Simulation summary

We ran r²SCAN on ScPd7Si2 [I4/mmm] and found that its net magnetic moment μ is 0.00 μB/atom.